According to r²SCAN+rVV10, C20H12Cd3N2O12 [P-1] has a principal component of the electric field gradient at the nitrogen site of -8.31 ×10²¹ V/m², a η$_{Q}$(N) of 0.23, a N NQCC (absolute value) of 4.11 MHz and a highest N NQR frequency of 3.32 MHz.

According to r²SCAN, LaFeRhGe$_{2}$ [I$\bar{4}$m2] has a principal component of the electric field gradient at the rhodium site of -0.46 ×10²¹ V/m², a η$_{Q}$(Rh) of 0.00, a principal component of the electric field gradient at the germanium site of 8.61 ×10²¹ V/m², a η$_{Q}$(Ge) of 0.36, a Ge NQCC (absolute value) of 40.8 MHz and a highest Ge NQR frequency of 6.73 MHz.